## reaction Ni(CH2CHCH2)2* → Ni(CH2CHCH2)* + CH2CHCH2* on the Ni/Si termination of NiSi(111) precovered by Cl at 5.2 per nm², 1.16 nm² cell
rev-vdW-DF2 results
remark: the layer rearranges into a higher form than its reference, and a lower one may exist; the search may have missed a lower arrangement of the layer
transition-state Ni–C bond length for the bond being broken: 3.08 Å
magnitude of the imaginary vibrational wavenumber at the saddle point, slab kept rigid: 73 cm^-1
net QTAIM charge on the adsorbate in the transition state: -1.22 e
ZPE difference between transition state and initial state: -0.02 eV

## Ni(CH2CHCH2)2* + O* → Ni(CH2CHCH2)* + CH2CHCH2O* on Ni(111)
rev-vdW-DF2 results
remark: the saddle is only one stage's, and another may be higher; DFT didn't follow the whole path
transition-state Ni–C bond length for the bond being broken: 2.00 Å
forming C-O bond distance at the TS: 2.03 Å
magnitude of the imaginary vibrational wavenumber at the saddle point, slab kept rigid: 293 cm^-1
net QTAIM charge on the adsorbate in the transition state: -0.82 e
ZPE difference between transition state and initial state: 0.03 eV

## reaction Ni(CH2CHCH2)(Cp)* → Ni(Cp)* + CH2CHCH2* on Al/Ni-terminated NiAl(110) precovered with 10.7 H per nm², 0.94 nm² cell
rev-vdW-DF2 results
remark: DFT didn't follow the whole path
transition-state Ni–C bond length for the bond being broken: 1.96 Å
magnitude of the imaginary vibrational wavenumber at the saddle point, slab kept rigid: 40 cm^-1
net QTAIM charge on the adsorbate in the transition state: 0.14 e
ZPE difference between transition state and initial state: -0.03 eV